DFT results

We ran LDA (VWN) on VS2 (space group R-3m) (on the lattice of NbS2) and found that its magnetic moment per atom is 0.27 μ_B/atom.
We ran MS-PBEl on chromium monogermanide (space group P2_13) and found that its magnetic moment per atom is 0.91 μ_B/atom.
When Rh3CoGa2 (space group P-3m1) is calculated with vdW-DF2, the magnetic moment per atom is 0.43 μ_B/atom.
When Bi2RuAlO6 (space group R-3) is calculated with r2SCAN, the magnetic moment per atom is 0.10 μ_B/atom.